DFT results

Calculations on Ru substituting for Mo at the (211) twin boundary in C11b MoSi2 (one solute atom per 0.85 nm²) with RPBE (remark: not checked against measurements) yield a free-surface minus interface segregation energy per solute atom (Rice-Wang, negative = embrittling), with the most stable site on either fracture surface of -0.98 eV.

Calculations on In at the coincidence interface of Cu(111) with N-terminated wurtzite AlN(000-1) (one solute atom per 0.72 nm², matched at 13:9 surface cells, rotated by 13.9°, AlN strained by -2.2% and -2.2%) with GGA-PBEsol (remark: the same calculation in r2SCAN missed its lab check; an idealized interface, with no sites tried inside the AlN; the cell's two interfaces act on each other across the thin layer; the fracture surfaces are metastable; the conductor would break within itself first; includes a transfer of charge that parted faces wouldn't have) yield a Rice-Wang embrittlement energy per solute atom, signed negative for embrittlers and positive for cohesion enhancers, solute ending up on the AlN fracture surface of -2.10 eV.

Calculations on F at the Σ27 (115)[1-10] symmetric tilt grain boundary in fcc Cu (one solute atom per 1.00 nm²) with RPBE (remark: only its sign in r2SCAN was checked against measurements) yield a change in ideal work of separation per segregant atom, Rice-Wang thermodynamic model, segregant remaining at its as-fractured site (negative if embrittling) of -1.73 eV.

With RPBE, we obtain for TiSi₂ (Strukturbericht C54), (113) twin boundary, Sn on Si site (one solute atom per 0.72 nm², Miller indices for the setting with short a, intermediate b and long c) (remark: not checked against measurements; the fracture surfaces are metastable) a free-surface minus interface segregation energy per solute atom (Rice-Wang, negative = embrittling), with the most stable site on either fracture surface of -0.66 eV.

Calculations on Zr at the Σ5 (210)[001] symmetric tilt grain boundary in fcc Rh (one solute atom per 0.81 nm²) with r²SCAN (remark: only its sign was checked against measurements; the host has moments that may be an artifact) yield a free-surface minus interface segregation energy per solute atom (Rice-Wang, negative = embrittling), with the most stable site on either fracture surface of 0.14 eV and a solute-induced change in work of separation, with the solute at its most stable site on either fracture surface of 0.03 J m-2.

With r²SCAN, we obtain for Ag at the coincidence interface of Ru(0001) with β-Si₃N₄(0001) (one impurity atom per 1.58 nm², near-coincidence match of 25:3 surface cells, in-plane rotation 30°, misfit accommodated by straining Si₃N₄ 2.6% and 2.6%) (remark: this method missed its lab check; an idealized interface, with no sites tried inside the Si3N4; the fracture surfaces are metastable; includes a transfer of charge that parted faces wouldn't have) a Rice-Wang embrittlement energy per solute atom, signed negative for embrittlers and positive for cohesion enhancers, solute ending up on the Si₃N₄ fracture surface of 0.13 eV and a solute-induced change in the work of separation per unit area, with the solute left on the Si₃N₄ fracture surface of 0.01 J m-2.

Calculations on Co substituting for Si at the (011) twin boundary in MnP-type NiSi (one solute atom per 0.66 nm²) with GGA-PBEsol (remark: not checked against measurements) yield a free-surface minus interface segregation energy per solute atom (Rice-Wang, negative = embrittling), with the most stable site on either fracture surface of -0.02 eV.

Calculations on IrAl (CsCl prototype), Σ5 (310)[001] symmetric tilt GB, Ta on Al site (0.85 nm² per solute atom) with r²SCAN (remark: not checked against measurements) yield a free-surface minus interface segregation energy per solute atom (Rice-Wang, negative = embrittling), with the most stable site on either fracture surface of 0.00 eV, a solute-induced change in work of separation, with the solute at its most stable site on either fracture surface of 0.00 J m-2 and a free-surface segregation energy ΔE_seg^FS in IrAl, relative to the solute on a substitutional bulk site, for the most stable site on either fracture surface (negative = segregation favored) of -1.69 eV.